interstitial H near the interface of SiO2 on Si(110), 0.0 Å into the Si from interface 2, bonded to 1 O at charge +1, bonded to 1 Si at charge -1 | r²SCAN (remark: one site in one model; a metastable level in HSE06; its depth differs with its charge; the same calculation in HSE06 missed its lab check) | Fermi energy relative to the Si VBM at which charge states +1 and 0 are equally stable 0.69 eV